Calculated properties

- ordered RbHg0.5Zn0.5F3 (No. 225): HSE06 theoretical lowest direct bandgap 3.75 eV, theoretical band gap including spin-orbit coupling 3.69 eV, theoretical Eg^dir (with SOC) 3.69 eV